DFT results

## CaScO(BO3) (#62), electrons
r2SCAN + SOC results
peak thermoelectric power factor per relaxation time at 300 K: 6.5 ×10¹⁰ W/(m K² s)
peak thermoelectric power factor per relaxation time at 600 K: 8.1 ×10¹⁰ W/(m K² s)
peak thermoelectric power factor per relaxation time at 900 K: 8.7 ×10¹⁰ W/(m K² s)

## α-TeO2 (#92), holes
HSE06 + SOC results
peak thermoelectric power factor per relaxation time at 300 K: 22 ×10¹⁰ W/(m K² s)
peak thermoelectric power factor per relaxation time at 600 K: 41 ×10¹⁰ W/(m K² s)
peak thermoelectric power factor per relaxation time at 900 K: 51 ×10¹⁰ W/(m K² s)